Crystal & Space group & Functional & Elastic Debye temperature [K] \\
\hline
Al4PAs3 & Pmm2 & MACE-MPA-0 (machine-learned potential) & 395.1 \\
TiWN & P3m1 & DFT-PBEsol & 512.4 \\